Task: estimate the HISS result for a Ge dangling bond (backed by two Ge and one Si) with added Cl near the interface of SiO2 on relaxed Si0.25Ge0.75(001) (0.5 Å into the Si0.25Ge0.75 from interface 2) (remark: one site in one model; the site was built around H, so may be tight; a lower structure may be missing; not checked against measurements).
Answer: defect passivation energy with a reservoir of Cl2 molecules and a mid-gap Fermi level in Si0.25Ge0.75 (negative for an exothermic reaction) -2.17 eV and defect passivation reaction energy from HCl evolving 1/2 H2, exothermic negative, EF at midgap of Si0.25Ge0.75 -1.15 eV